| compound | space group | case | theory | electronic density of states near the Fermi level (within about 0.2 eV) [states/eV per atom] |
|---|---|---|---|---|
| Ru5Ge | P-3m1 | on the lattice of Fe5Ge | revTPSS | 0.954 |